{"formula": "tetragonal polymorph of HfO2 (P42/nmc) with 12.5% of its cation sites taken by In and 12.5% by Ta", "case": "fully relaxed, single Hf24In4Ta4O64 SQS", "xc": "DFT (PBEsol)", "remark": "not checked against measurements; the tetragonal cell is distorted, and is tetragonal only on average", "mean optical dielectric constant": 5.21}
{"formula": "the reaction HCHO* → CH2* + O* on Ni/Si-terminated NiSi(111)", "xc": "harmonic transition-state theory on rev-vdW-DF2", "remark": "this method missed its lab check on barriers", "log10 kf(200 °C) in s⁻¹": 5.5, "log10 kf(300 °C) in s⁻¹": 6.8, "log10 kf(400 °C) in s⁻¹": 7.8, "lg(k_rev/s⁻¹) at 300 °C, site-normalised, unit coverages": -2.7, "log10 of the reactive uptake coefficient per gas-surface collision at T = 300 °C": 0.0}
{"formula": "tetragonal (P42/nmc) HfO2 with Sc on 12.5% of the cation sites and Ta on 12.5% of the cation sites", "case": "stress-free, one quasi-random Hf24Sc4Ta4O64 cell", "xc": "DFT-LDA", "remark": "the same calculation in r2SCAN+rVV10 missed its lab check; the tetragonal cell is distorted, and is tetragonal only on average", "average clamped static dielectric constant": 36.9, "ε_min^S (static, smallest principal value)": 19.6, "ε2^S (static, ε1^S ≤ ε2^S ≤ ε3^S, principal values)": 34.6, "greatest principal value of the static relative permittivity tensor at zero strain change": 56.6}
{"formula": "delta-AuSn", "sg": "P63/mmc", "case": "r2SCAN structure", "xc": "r²SCAN+SOC + Boltzmann transport with a constant mean free path", "remark": "the same calculation in r2SCAN missed its lab check", "low-field ordinary Hall constant at 295 K for a field applied along the a direction (positive if hole-like) [×10⁻¹⁰ m³/C]": -1.20, "normal Hall coefficient at 295 K in a weak magnetic field parallel to c (negative for n-type conduction) [×10⁻¹⁰ m³/C]": -2.25, "low-field ordinary Hall constant at 295 K, averaged over field directions (positive if hole-like) [×10⁻¹⁰ m³/C]": -1.55}
{"formula": "low-density non-crystalline InGaZnO4 (mass density 5.24 g/cm³)", "case": "Zn atom (bonded to 4 O; 3.16 Å from the defect) at an O vacancy holding one H (charge -1; as H on metal; the missing O was bonded to 1 In, 1 Ga and 1 Zn; nearest metals Ga at 1.8 Å, Zn at 2.1 Å, In at 2.3 Å, Zn at 2.9 Å and Zn at 3.2 Å)", "xc": "r2SCAN meta-GGA", "remark": "not checked against measurements; a learned potential made the glass; it may ionize in a larger cell; metals trap two of the electrons, and in HSE06 such forms are almost never as stable as charge +1; without the cell's charged background, about 0.2 eV higher per unit of positive charge; with the core hole its sign may differ", "initial-state chemical shift of the Zn 1s binding energy from its mean in the defect-free film [eV]": -0.05, "initial-state zinc 1s core-electron binding energy minus that of the same atom without the defect [eV]": 0.11}
{"formula": "phosphorus-substituted AlN in the wurtzite structure at an anion-site concentration of 2.08%", "case": "monodomain state, Al48PN47 cell at its equilibrium lattice parameters", "xc": "r²SCAN+rVV10", "clamped-ion piezoelectric stress constant e33 [C m⁻²]": -0.43, "internal-strain part of the piezoelectric stress constant e33 [C m⁻²]": 1.94, "C33 (clamped-ion) [GPa]": 464}
{"formula": "one Rh adatom on H/Si(100)-(2×1) with H–Si–Si–H dimers", "case": "reactive adsorption included", "xc": "rev-vdW-DF2", "remark": "the same calculation in r2SCAN+rVV10 missed its lab check; an atom lies within the surface; it reacts with the surface, and a lower structure may well be missing", "energy released on adsorbing a free atom from vacuum (positive if exothermic) [eV]": 4.95}
{"formula": "cuprite (Cu2O)", "case": "Ru(Cu) defect, at the chemical-potential limit giving the lowest formation energy, Δμ(Ru) = -0.45 eV, Δμ(Cu) = 0 eV (elemental references)", "xc": "r²SCAN with HSE06 band edges", "remark": "the defect may not keep this charge in a larger cell; not checked against measurements", "defect formation energy of the +2 charge state for EF at the valence band edge [eV]": 1.89}